DFT results

formula  symmetry  functional  result  experiment
NaTlI  Cmcm, orthorhombic  r2SCAN+rVV10  E_f -0.89 eV/atom  -
Hf₅SbTe₄  Amm2, orthorhombic  LDA  density 11.37 g/cm³; N(EF) 0.35 per eV per atom  -
Ba₃W₂O₉  R3̄m, rhombohedral  DD-r2SCANH with spin-orbit coupling  DD-r2SCANH minimum direct gap minus fundamental gap 0.00 eV  -
NaAlSi  P4/nmm  r²SCAN  E_f -0.15 eV/atom  -
ZrCl₄  Cmmm, orthorhombic  derived from perturbation theory for the dielectric response (r2SCAN)  largest principal refractive index 1.94; maximum principal-axis Born charge Z* for Zr 5.85 e  -
TiRhGa  F-43m  r²SCAN  hyperbolic bandwidth 0.00 eV; metric chroma (C*) 10; CIE L* 79; redness (a*) 1; color coordinate b* 9; lowest principal plasma energy 3.90 eV  -
CaO2  C2/c  HSE06  computed Eg^dir 5.91 eV; density 3.13 g/cm³; decomposition energy (negative if stable) 15 meV atom⁻¹  CaO2 (I4/mmm): density = 3.23 g/cm³
NaInGeTe4  I-4  HSE06  computed Eg^dir 1.95 eV  -
SrPdP  P-6m2  r²SCAN  E_f -1.12 eV/atom  -
LiMg₂InS₄  P2/m, monoclinic  DD-r2SCANH with spin-orbit coupling  DD-r2SCANH minimum direct gap minus fundamental gap 0.20 eV  -
KSrSbO₃  R3m, rhombohedral  r2SCAN+rVV10  density 4.16 g/cm³; E_coh 4.48 eV/atom  -
NaPb₂NdS₄  Cmmm, orthorhombic  r2SCAN+rVV10  V/N 25.3 Å³ per atom  -